Simulation summary

rVV10 predicts that NbF4 (I4/mmm) (+2% biaxial strain in the (001) plane) has a density of states within about 0.2 eV of the Fermi level of 0.571 states/eV per atom, an energy relative to the unstrained cell of 8.818 meV/atom and a mean in-plane stress, positive in tension of 5.181 GPa.

r2SCAN predicts that orthorhombic WAlO<sub>4</sub> (Cmmm) has a density of states within about 0.2 eV of the Fermi level of 0.155 states/eV per atom.

PBEsol gives monoclinic Hf<sub>2</sub>Ir<sub>3</sub>Ni<sub>4</sub> (C2/m) (constrained to the Hf<sub>2</sub>Co<sub>3</sub>Ni<sub>4</sub> lattice) a density of states within about 0.2 eV of the Fermi level of 0.750 states/eV per atom.

r2SCAN predicts that orthorhombic Hf<sub>3</sub>PO (Cmcm) has a density of states within about 0.2 eV of the Fermi level of 0.497 states/eV per atom, a shear modulus (Hill average) of 90.18 GPa, a Young's modulus (Hill average) of 232.0 GPa, a Poisson's ratio (Hill average) of 0.286, a longitudinal speed of sound in a polycrystal of 4.891 km/s and a transverse speed of sound in a polycrystal of 2.676 km/s.

PBEsol predicts that monoclinic Sr<sub>2</sub>SnTe<sub>5</sub> (Cm) has a formation energy of -0.79 eV per atom.

r2SCAN gives monoclinic Ag<sub>2</sub>CaCl<sub>4</sub> (C2/m) a bulk modulus of 25 GPa.

optPBE-vdW gives Ni3Se4 (Fd-3m) a density of states within about 0.4 eV of the Fermi level of 0.683 states/eV per atom.

r²SCAN+rVV10 predicts that orthorhombic Si<sub>2</sub>Te (Cmcm) has a formation energy of 0.00 eV per atom.